Computed values

We ran HSE06 on the Mg–P complex (MgGa–PN) in gallium nitride (charge 0, spin 1/2, about C3v symmetry, nucleus: N with 3 Ga at 1.91 to 1.93 Å and 1 Mg at 1.99 Å, 3.28 Å from the atom with the most spin, mean of 3 alike) and found that its ¹⁴N isotropic hyperfine coupling constant is 6.04 MHz, its ¹⁴N dipolar HFCC A_dip (A∥ = A_iso + 2A_dip) is 3.29 MHz, its C_Q(¹⁴N) is -1.83 MHz, its η_Q is 0.23, its spin density integrated over the atom's Voronoi cell is 0.061 electrons and its integrated s spin density inside the atomic PAW sphere is 0.003 electrons.

When the Ge–Ge complex (GeAl–GeAl) in aluminum nitride (charge +1, spin 1/2, about Cs symmetry, nucleus: N with 3 Al at 1.87 to 1.91 Å and 1 Ge at 1.96 Å, 1.96 Å from the atom with the most spin) is calculated with PBEsol on HSE06 geometries (remark: this charge is never the stable one), the ¹⁴N isotropic hyperfine coupling constant is 59.3 MHz, the ¹⁴N dipolar HFCC A_dip (A∥ = A_iso + 2A_dip) is 5.22 MHz, the C_Q(¹⁴N) is 1.56 MHz and the spin density integrated over the atom's Voronoi cell is 0.120 electrons.

When the B–C complex (BN–CN) in h-boron nitride (No. 194) (at the measured lattice, charge 0, spin 1/2, about C1 symmetry, nucleus: N with 3 B at 1.47 to 1.48 Å, 2.76 Å from the atom with the most spin) is calculated with PBEsol on HSE06 geometries, the ¹⁴N isotropic hyperfine coupling constant is 1.33 MHz, the ¹⁴N dipolar HFCC A_dip (A∥ = A_iso + 2A_dip) is 1.08 MHz and the spin density integrated over the atom's Voronoi cell is 0.019 electrons.

We ran HSE06 on the F–O complex (FO–ON) in sinoite (disilicon dinitride oxide) (charge +1, spin 1/2, about C1 symmetry, nucleus: N with 3 Si at 1.71 to 1.75 Å, 1.71 Å from the atom with the most spin) (remark: this charge is never the stable one) and found that its ¹⁴N isotropic hyperfine coupling constant is 20.9 MHz, its ¹⁴N dipolar HFCC A_dip (A∥ = A_iso + 2A_dip) is 2.82 MHz, its C_Q(¹⁴N) is -2.15 MHz, its η_Q is 0.25, its spin density integrated over the atom's Voronoi cell is 0.054 electrons and its integrated s spin density inside the atomic PAW sphere is 0.007 electrons.